Computed values

Task: estimate the PBE+D3(BJ) result for a two-dimensional structure of InGaSe2 (180°-twisted bilayer, Se-on-Se stacking).
Answer: a 3.894 Å, ⟨dNN⟩ 2.574 Å, thickness d from the bottommost to the topmost atom 13.97 Å and centre-to-centre interlayer spacing 8.843 Å

Q: What does MACE-MPA-0 (machine-learned potential) give for Ga3AlN2P2 in Cm?
A: The Voigt–Reuss–Hill shear modulus is 41.15 GPa, the Hill Young's modulus EH is 106.5 GPa, the ν (Hill average) is 0.295, the theoretical Vickers hardness (Hv, empirical model) is 6.213 GPa, the longitudinal wave speed cL in a polycrystal is 5.728 km/s and the S-wave velocity of the polycrystalline material is 3.090 km/s.

Task: estimate the optB86b-vdW result for VGeSe4 in P-3m1, trigonal (SL with (m, n) = (2, 2)) (remark: doubtful: it includes the strain energy of another functional's geometry).
Answer: E_f -0.40 eV per atom

Q: What does DFT (PBE) give for Cd2Pb2SSeTe2 in Pm, monoclinic (SL with (m, n) = (1, 1)) (remark: doubtful)?
A: The CBM effective mass is 0.22 m_0.